Measurements on SnO (P4/nmm) find an electron affinity of 3.8 eV (printed film about 4 nm thick, UPS). We ran DFT-LDA on a sheet of alpha-SnO (space group P4/nmm) (4 layers) and found that its CBM depth below vacuum is 4.15 eV.